Computed values

[r2SCAN with HSE06 band edges] Ba3Nb2O2(PO4)4 in P-1, no. 2, native Nb interstitial (remark: further charges may be stable): number of unpaired spins in charge state +5 = 0.00, number of unpaired spins in charge state +4 = 1, number of unpaired spins in charge state +3 = 2, number of unpaired spins in charge state +2 = 3, number of unpaired spins in charge state +1 = 0.00
[r2SCAN with HSE06 band edges] Cd2ZnS3 in Imm2, Li on Cd's site: number of unpaired spins in charge state +1 = 0.00, number of unpaired spins in charge state 0 = 1, number of unpaired spins in charge state -1 = 0.00
[r2SCAN with HSE06 band edges] Zn3BeO4 in Pmn21, no. 31, Be-site vacancy: number of unpaired spins in charge state +3 = 1, number of unpaired spins in charge state +2 = 2, number of unpaired spins in charge state +1 = 1, number of unpaired spins in charge state 0 = 0.00, number of unpaired spins in charge state -1 = 1, number of unpaired spins in charge state -2 = 0.00
[r2SCAN with HSE06 band edges] SrSnO3 in Imma, no. 74, O-site vacancy, site 8g at 0.25 0.04 0.25 (remark: further charges may be stable; The perfect crystal gains by a distortion that a defect or a carrier set off in another calculation, so it is probably unstable at 0 K, and these numbers are for the undistorted form): number of unpaired spins in charge state +2 = 0.00, number of unpaired spins in charge state +1 = 1, number of unpaired spins in charge state 0 = 0.00
[r2SCAN with HSE06 band edges] Si2ON2 in Cmc21, Zr on Si's site: number of unpaired spins in charge state +1 = 1, number of unpaired spins in charge state 0 = 0.00, number of unpaired spins in charge state -2 = 0.00
[r2SCAN with HSE06 band edges] double perovskite Ba2InTaO6, K incorporated on the Ba sublattice: number of unpaired spins in charge state +1 = 0.00, number of unpaired spins in charge state 0 = 1, number of unpaired spins in charge state -1 = 0.00
[r2SCAN+rVV10 with HSE06 band edges] galena (PbS) in Fm-3m, no. 225, Fe in an interstitial position (remark: further charges may be stable): number of unpaired spins in charge state +3 = 5, number of unpaired spins in charge state +2 = 4, number of unpaired spins in charge state +1 = 3
[r2SCAN+rVV10 with HSE06 band edges] CuHgSeBr in Pmma, no. 51, O incorporated on the Br sublattice, site 2e at 0.25 0 0.49 (remark: further charges may be stable): number of unpaired spins in charge state 0 = 1, number of unpaired spins in charge state -1 = 0.00
[r2SCAN with HSE06 band edges] dreyerite (BiVO4), Mo incorporated on the vanadium sublattice (remark: further charges may be stable): number of unpaired spins in charge state +1 = 0.00, number of unpaired spins in charge state 0 = 1
[r2SCAN with HSE06 band edges] Sr2TiO(PO4)2 in Cc, Cl on O's site, site 4a at 0.0 0.21 0.0 (remark: further charges may be stable): number of unpaired spins in charge state +1 = 0.00, number of unpaired spins in charge state 0 = 1
[r2SCAN with HSE06 band edges] chalcopyrite MgSnP2, Al incorporated on the Mg sublattice: number of unpaired spins in charge state +1 = 0.00, number of unpaired spins in charge state 0 = 1
[r2SCAN with HSE06 band edges] OsSbSe in P21/c, As on Se's site (remark: further charges may be stable): number of unpaired spins in charge state 0 = 1, number of unpaired spins in charge state -1 = 0.00
[r2SCAN with HSE06 band edges] CsRb2CdH5 in I4/mcm, Cr on Cd's site: number of unpaired spins in charge state +1 = 3, number of unpaired spins in charge state 0 = 4, number of unpaired spins in charge state -1 = 5
[r2SCAN with HSE06 band edges] KNa2O(OH) in I4mm, no. 107, Na-site vacancy (remark: further charges may be stable): number of unpaired spins in charge state 0 = 1, number of unpaired spins in charge state -1 = 0.00
[r2SCAN with HSE06 band edges] tetragonal PdS, native Pd interstitial (remark: further charges may be stable): number of unpaired spins in charge state +3 = 1, number of unpaired spins in charge state +1 = 1
[r2SCAN with HSE06 band edges] alpha-PbO2-type SnO2, Al incorporated on the Sn sublattice (remark: further charges may be stable): number of unpaired spins in charge state 0 = 1, number of unpaired spins in charge state -1 = 0.00